{"compound": "NaBrCl2", "space_group": "P63/mmc", "method": "DFT (r2SCAN)", "theoretical density [g/cc]": 2.420, "average nearest-neighbour interatomic distance [Å]": 2.509, "lattice constant a [Å]": 4.290, "unit-cell edge length c [Å]": 14.96, "mean distance d_avg of the 6 nearest atoms from the Na site [Å]": 2.813}
{"compound": "SrMg5As4", "space_group": "P-3m1", "method": "DFT (r2SCAN)", "theoretical density [g/cc]": 3.671, "average nearest-neighbour interatomic distance [Å]": 2.720, "lattice constant a [Å]": 4.335, "unit-cell edge length c [Å]": 14.15, "mean first-shell distance ⟨R⟩ for the As site [Å]": 2.735}
{"compound": "ordered CdSe0.5Te0.5", "space_group": "R-3m", "method": "DFT (PBEsol)", "theoretical density [g/cc]": 7.285, "average nearest-neighbour interatomic distance [Å]": 2.882, "lattice constant a [Å]": 4.089, "unit-cell edge length c [Å]": 40.74, "mean distance d_avg of the 6 nearest atoms from the Cd site [Å]": 2.910}
{"compound": "La4Ga2Si5Ge", "space_group": "C2", "method": "DFT (r2SCAN)", "theoretical density [g/cc]": 5.596, "average nearest-neighbour interatomic distance [Å]": 2.628, "lattice constant a [Å]": 6.200, "b-axis lattice constant [Å]": 14.03, "unit-cell edge length c [Å]": 6.199, "angle β between the conventional lattice vectors a and c [degrees]": 91.40}